First-principles data

compound; system; method; remark; result
NH-covered Pt(111); periodic surface cell of 1.29 square nanometres; RPBE//rev-vdW-DF2; "the surface itself rearranges; at best metastable in rev-vdW-DF2"; mean formation energy per adsorbate (14.0 per nm², against NH3(g) and H2(g)) 2.45 eV
adlayer of Me-amd on Ni-terminated δ-Ni2Si(100) (axes b < a < c); 1.57 nm² cell, Me-amd: N,N'-dimethylacetamidinate; rev-vdW-DF2; "not checked against measurements; the surface itself rearranges; a forced packing, past saturation"; "mean formation energy per adsorbate (4.5 per nm², against CH4(g), NH3(g) and H2(g)) 3.99 eV; mean formation energy per adsorbate (5.1 per nm², against CH4(g), NH3(g) and H2(g)) 4.70 eV"
an adlayer of atomic O on N-terminated ε-TaN(10-11); 1.12 nm² cell; r2SCAN+rVV10//rev-vdW-DF2; "not checked against measurements; the surface itself rearranges"; "mean formation energy per adsorbate (7.1 per nm², against O2(g)) -4.24 eV; mean formation energy per adsorbate (10.7 per nm², against O2(g)) -3.78 eV"
adlayer of EtCp on Al/Ir-terminated IrAl(110); periodic surface cell of 1.02 square nanometres; rev-vdW-DF2; not checked against measurements; "mean formation energy per adsorbate (1.0 per nm², against CH4(g) and H2(g)) 5.67 eV; mean formation energy per adsorbate (2.0 per nm², against CH4(g) and H2(g)) 5.61 eV; mean formation energy per adsorbate (2.9 per nm², against CH4(g) and H2(g)) 5.98 eV; mean formation energy per adsorbate (3.9 per nm², against CH4(g) and H2(g)) 6.21 eV"
Cp adsorbates on NbSi2(10-12) with Si termination; periodic surface cell of 1.53 square nanometres; r2SCAN+rVV10//rev-vdW-DF2; not checked against measurements; mean formation energy per adsorbate (4.6 per nm², against CH4(g) and H2(g)) 6.37 eV
SiCl on CsCl-type RuSi(110) with mixed Ru/Si termination; periodic surface cell of 0.97 square nanometres; rev-vdW-DF2; "not checked against measurements; at best metastable in rev-vdW-DF2"; mean formation energy per adsorbate (8.2 per nm², against SiH4(g), HCl(g) and H2(g)) -1.36 eV
adlayer of NiCp on Ni(111); periodic surface cell of 1.32 square nanometres; RPBE//rev-vdW-DF2; not checked against measurements; "mean formation energy per adsorbate (0.8 per nm², against Ni(s), CH4(g) and H2(g)) 6.38 eV; mean formation energy per adsorbate (1.5 per nm², against Ni(s), CH4(g) and H2(g)) 6.79 eV; mean formation energy per adsorbate (3.0 per nm², against Ni(s), CH4(g) and H2(g)) 6.83 eV; mean formation energy per adsorbate (3.8 per nm², against Ni(s), CH4(g) and H2(g)) 7.09 eV; mean formation energy per adsorbate (4.5 per nm², against Ni(s), CH4(g) and H2(g)) 7.58 eV; mean formation energy per adsorbate (5.3 per nm², against Ni(s), CH4(g) and H2(g)) 7.80 eV"
Al(CH3) adlayer on the Al/Rh-terminated RhAl(110) surface; periodic surface cell of 1.01 square nanometres; rev-vdW-DF2; not checked against measurements; "mean formation energy per adsorbate (1.0 per nm², against Al(s), CH4(g) and H2(g)) -0.95 eV; mean formation energy per adsorbate (2.0 per nm², against Al(s), CH4(g) and H2(g)) -0.96 eV; mean formation energy per adsorbate (4.0 per nm², against Al(s), CH4(g) and H2(g)) -0.96 eV; mean formation energy per adsorbate (5.9 per nm², against Al(s), CH4(g) and H2(g)) -0.89 eV; mean formation energy per adsorbate (6.9 per nm², against Al(s), CH4(g) and H2(g)) -0.77 eV; mean formation energy per adsorbate (7.9 per nm², against Al(s), CH4(g) and H2(g)) -0.67 eV"
CN-covered Ir(111); periodic surface cell of 1.03 square nanometres; rev-vdW-DF2; -; "mean formation energy per adsorbate (1.0 per nm², against CH4(g), NH3(g) and H2(g)) 2.42 eV; mean formation energy per adsorbate (1.9 per nm², against CH4(g), NH3(g) and H2(g)) 2.42 eV; mean formation energy per adsorbate (3.9 per nm², against CH4(g), NH3(g) and H2(g)) 2.47 eV; mean formation energy per adsorbate (5.8 per nm², against CH4(g), NH3(g) and H2(g)) 2.52 eV; mean formation energy per adsorbate (6.8 per nm², against CH4(g), NH3(g) and H2(g)) 2.58 eV; mean formation energy per adsorbate (7.8 per nm², against CH4(g), NH3(g) and H2(g)) 2.67 eV"
(CH3)3CN adlayer on Si-terminated TaSi2(10-12); periodic surface cell of 2.04 square nanometres; RPBE//rev-vdW-DF2; "not checked against measurements; the surface itself rearranges; a forced packing, past saturation; may be far too high, as forms that rebuild the surface were set aside"; mean formation energy per adsorbate (4.9 per nm², against CH4(g), NH3(g) and H2(g)) 5.43 eV
I-covered CoSi(100) surface with Co/Si termination (atomic I adlayer); periodic surface cell of 1.17 square nanometres; r2SCAN+rVV10//rev-vdW-DF2; "not checked against measurements; at best metastable in rev-vdW-DF2; the slab's lower magnetic state isn't used"; mean formation energy per adsorbate (7.7 per nm², against I2(g)) -1.25 eV
NH adlayer on the Co/Si-terminated CoSi2(110) surface; periodic surface cell of 1.21 square nanometres; RPBE//rev-vdW-DF2; "not checked against measurements; the surface itself rearranges; the thin slab's top layer has slid"; mean formation energy per adsorbate (15.7 per nm², against NH3(g) and H2(g)) 0.42 eV
an adlayer of atomic C on Si-terminated C54-TiSi2(111); 1.36 nm² cell; rev-vdW-DF2; not checked against measurements; "mean formation energy per adsorbate (0.7 per nm², against CH4(g) and H2(g)) 1.65 eV; mean formation energy per adsorbate (4.4 per nm², against CH4(g) and H2(g)) 1.53 eV"
CN adlayer on Al-terminated RuAl(100); periodic surface cell of 1.07 square nanometres; optB88-vdW//rev-vdW-DF2; "not checked against measurements; the surface itself rearranges"; mean formation energy per adsorbate (9.3 per nm², against CH4(g), NH3(g) and H2(g)) 2.23 eV
Al(CH3)-covered W(110); periodic surface cell of 1.14 square nanometres; RPBE//rev-vdW-DF2; "not checked against measurements; lies above a mixture of thinner and denser layers in rev-vdW-DF2"; mean formation energy per adsorbate (3.5 per nm², against Al(s), CH4(g) and H2(g)) -0.59 eV
an adlayer of CHC on Ni/Si-terminated NiSi(010) (axes b < a < c); 1.16 nm² cell; RPBE//rev-vdW-DF2; "not checked against measurements; the surface itself rearranges; at best metastable in rev-vdW-DF2; may be far too high, as forms that rebuild the surface were set aside"; mean formation energy per adsorbate (12.1 per nm², against CH4(g) and H2(g)) 4.72 eV
CHC/MoSi2(110) adlayer (tetragonal, Mo/Si-terminated substrate); periodic surface cell of 1.25 square nanometres; rev-vdW-DF2; not checked against measurements; "mean formation energy per adsorbate (0.8 per nm², against CH4(g) and H2(g)) 2.66 eV; mean formation energy per adsorbate (3.2 per nm², against CH4(g) and H2(g)) 2.92 eV"
an adlayer of atomic F on Al/Ni-terminated NiAl(110); 0.94 nm² cell; RPBE//rev-vdW-DF2; "not checked against measurements; the surface itself rearranges; at best metastable in rev-vdW-DF2; may be far too high, as forms that rebuild the surface were set aside"; mean formation energy per adsorbate (16.0 per nm², against F2(g)) -3.42 eV
OH adsorbate layer on the Si termination of TiSi(210) (axis convention b < c < a); periodic surface cell of 0.97 square nanometres; r2SCAN+rVV10//rev-vdW-DF2; "not checked against measurements; the surface itself rearranges; lies above a mixture of thinner and denser layers in rev-vdW-DF2"; mean formation energy per adsorbate (14.4 per nm², against H2O(g) and H2(g)) -0.93 eV
atomic C adsorbed on Si-terminated RhSi(011) (MnP structure type, axes b < a < c); periodic surface cell of 1.58 square nanometres; r2SCAN+rVV10//rev-vdW-DF2; "not checked against measurements; the surface itself rearranges; lies above a mixture of thinner and denser layers in rev-vdW-DF2"; "mean formation energy per adsorbate (5.1 per nm², against CH4(g) and H2(g)) 3.17 eV; mean formation energy per adsorbate (7.6 per nm², against CH4(g) and H2(g)) 3.22 eV"
an adlayer of CH2CHCH2 on Si-terminated NiSi2(111); 1.15 nm² cell; r2SCAN+rVV10//rev-vdW-DF2; "not checked against measurements; the surface itself rearranges"; "mean formation energy per adsorbate (2.6 per nm², against CH4(g) and H2(g)) 2.58 eV; mean formation energy per adsorbate (3.5 per nm², against CH4(g) and H2(g)) 2.62 eV; mean formation energy per adsorbate (4.3 per nm², against CH4(g) and H2(g)) 2.72 eV; mean formation energy per adsorbate (5.2 per nm², against CH4(g) and H2(g)) 2.84 eV"
tetragonal WSi2(112) slab with Si termination and a CN adsorbate layer; periodic surface cell of 1.24 square nanometres; r2SCAN+rVV10//rev-vdW-DF2; not checked against measurements; "mean formation energy per adsorbate (0.8 per nm², against CH4(g), NH3(g) and H2(g)) 2.54 eV; mean formation energy per adsorbate (3.2 per nm², against CH4(g), NH3(g) and H2(g)) 2.70 eV"
an adlayer of CH on Mo/N-terminated β-Mo2N(001); 1.08 nm² cell; rev-vdW-DF2; not checked against measurements; "mean formation energy per adsorbate (0.9 per nm², against CH4(g) and H2(g)) 0.33 eV; mean formation energy per adsorbate (3.7 per nm², against CH4(g) and H2(g)) 0.55 eV; mean formation energy per adsorbate (5.6 per nm², against CH4(g) and H2(g)) 0.69 eV"
N(CH3)2 adlayer on the Si/Ti-terminated Ti5Si3(0001) surface; periodic surface cell of 1.44 square nanometres; RPBE//rev-vdW-DF2; "not checked against measurements; a forced packing, past saturation; its magnetic state may differ from rev-vdW-DF2's"; mean formation energy per adsorbate (6.3 per nm², against CH4(g), NH3(g) and H2(g)) 3.01 eV